DFT results

When an interstitial nitrogen atom ($\mathrm{N_{i}}$) in 3C-gallium(III) phosphide (minimum-energy geometry along the jump path) is calculated with HSE (remark: not checked against measurements), the defect relaxation volume for q = 0 is 10.8 Å3.

We ran HSE on a silicon monovacancy paired with a germanium dopant on a silicon site ($\mathrm{V_{Si}}$–$\mathrm{Ge_{Si}}$) in 3C-silicon carbide in F$\bar{4}$3m (minimum-energy geometry along the jump path) (remark: not checked against measurements) and found that its defect relaxation volume for q = 0 is -6.5 Å3.

When a native aluminum interstitial ($\mathrm{Al_{i}}$) in purple gold (AuAl$_2$) in Fm$\bar{3}$m is calculated with r²SCAN, the Ω$_{rel}$ (supercell size: 192 sites) is 7.3 Å3, the minimum interatomic distance between the defect atom and Al is 2.74 angstrom and the Bader charge on the Al point-defect atom is 1.01 e.

When a tungsten dopant on an indium site paired with a nitrogen dopant on an oxygen site ($\mathrm{W_{In}}$–$\mathrm{N_{O}}$) in IGZO (InGaZnO$_4$) in P2/m (cation-ordered structure, lowest-energy configuration for each charge state) is calculated with HSE (remark: not checked against measurements), the charge-state +1 relaxation volume, Fermi level pinned to the valence band edge is 0.7 Å3 and the trace of the relaxation volume tensor for q = +1, E$_F$ at the CBM is 4.4 Å3.

When Mn on La's site in hexagonal La2O3 in P-3m1 (in its lowest form at each charge) is calculated with DD-r²SCAN (remark: not checked against measurements), the charge-state -1 relaxation volume, Fermi level pinned to the valence band edge is -2.6 Å3 and the trace of the relaxation volume tensor for q = -1, E$_F$ at the CBM is -3.1 Å3.

When substitutional magnesium paired with substitutional boron ($\mathrm{Mg_{C}}$–$\mathrm{B_{C}}$) in carbon (C) in Fd$\bar{3}$m (lowest-energy structure taken separately for each charge) is calculated with DD-r²SCAN, the charge-state +1 relaxation volume, Fermi level pinned to the valence band edge is 10.6 Å3, the trace of the relaxation volume tensor for q = +1, E$_F$ at the CBM is 11.5 Å3, the dE_f/dε_∥ ((001) biaxial strain, tension positive, charge state +1, E$_F$ = E$_{VBM}$) is -556 meV/% and the slope of defect formation energy vs. tensile strain, uniaxial stress along [110], charge +1, Fermi level at the valence band edge is -275 meV/%.

When Cu on Ga's site next to O on As's site in zinc-blende GaAs in F-43m (in its lowest form at each charge) is calculated with DD-r²SCAN, the defect relaxation volume for q = 0 is -19.9 Å3, the lower bound over defect orientations of the formation energy change per unit tensile biaxial strain in the (001) plane, defect charge 0 is 71 meV/%, the maximum dE_f/dε over defect orientations for biaxial tensile strain in the (001) plane, charge state 0 is 124 meV/%, the dE_f/dε for uniaxial stress ∥ [110] (ε > 0 in tension, q = 0, min. over orientations) is 11 meV/% and the strain derivative of the defect formation energy for uniaxial stress along [110] (tensile strain positive), charge state 0, maximum over defect orientations is 111 meV/%.

We ran r²SCAN on an oxygen monovacancy paired with a nitrogen dopant on an oxygen site ($\mathrm{V_{O}}$–$\mathrm{N_{O}}$) in beta-gallia in C2/m (lowest-energy structure taken separately for each charge) (remark: not checked against measurements) and found that its charge-state +1 relaxation volume, Fermi level pinned to the valence band edge is 6.8 Å3, its trace of the relaxation volume tensor for q = +1, E$_F$ at the CBM is 14.1 Å3, its dE_f/dε_∥ ((001) biaxial strain, tension positive, charge state +1, E$_F$ = E$_{VBM}$) is -60 meV/% and its slope of defect formation energy vs. tensile strain, uniaxial stress along [100], charge +1, Fermi level at the valence band edge is 1 meV/%.